First-principles data

Cr16Ti5V3 (P-43m, No. 215)
functional: MACE-MPA-0 (machine-learned potential)
average volume per atom: 13.2 A^3/atom

BaBiHMg (P4/nmm, No. 129)
functional: MACE-MPA-0 (machine-learned potential)
bulk modulus K: 28 GPa

C6Nb2TaV3 (P-1, No. 2), Zr_Nb center, 1 in 4
functional: HSE06 hybrid DFT
remark: doubtful: it includes the strain energy of another functional's geometry
substitution energy E_sub: -0.43 eV

YInSe3 (P21/m), (010) surface, 14.5 Å film
functional: HLE16
IP: 6.57 eV

Sb3Te2Se2 (C2/m), (001) surface, 14.3 Å film
functional: HSE06 hybrid DFT
remark: doubtful: it includes the strain energy of another functional's geometry
surface energy: 0.08 J m-2

GaGeMn6 (Amm2, No. 38)
functional: r2SCAN meta-GGA
remark: doubtful: it includes the strain energy of another functional's geometry
E_form: 0.05 eV/atom

Mn2O8SnSr2(110) (C2/m, No. 12), 15.5 Å film
functional: r2SCAN meta-GGA
EA: 3.32 eV

FeO6Ta2(010) (C2/m, No. 12), 5.6 Å film
functional: r2SCAN+rVV10
IP: 3.41 eV

Rh2Ti2Y (I4/mmm, No. 139), v_Rh^{0} center, 25-atom cell, from the pure elements
functional: PET-OMat-S (machine-learned potential)
formation enthalpy: 3.27 eV

In2N7Sc2Y3 (Imm2, No. 44), Cd_In center (site 2 of 2), 1 in 4
functional: r2SCAN+SOC
remark: doubtful: it includes the strain energy of another functional's geometry
substitution energy E_sub: 1.95 eV

Ge3La (R-3m, No. 166), Si_Ge center (12-fold site), 11.1% Si
functional: DFT (PBEsol)
density of states within about 0.4 eV of the Fermi energy: 0.421 states/eV per atom

Na3GaI4 (I4/mmm), (100) surface, 16.0 Å film
functional: HSE12
IP: 5.48 eV

AuAgSn2 (P21/m), (010) surface, 4.3 Å film
functional: BEEF-vdW
density of states within about 0.2 eV of the Fermi energy: 0.459 states/eV per atom

AlBaGeZn2 (I4mm, No. 107)
functional: DFT-LDA
remark: doubtful: it includes the strain energy of another functional's geometry
E_form: -0.34 eV/atom

Al2Ba3Sn2, (100)-oriented slab, about 11 Å thick
functional: r2SCAN meta-GGA
density of states within about 0.2 eV of the Fermi energy: 1.021 states/eV per atom

3R-AgGaO2, Mo_Ga center, 1 in 7
functional: r2SCAN meta-GGA
remark: doubtful: two programs disagree under PBEsol
maximum atom-resolved spin moment: 2.402 μB